Within DFT-PBEsol, a single adatom of Cu at a step of type A (square microfacet) on Hf(0001) is found to have a nearest-neighbour distance to Hf at the foot of the step of 2.62 Å and a size of the Hirshfeld local spin moment at the step foot of 0.00 μ_B.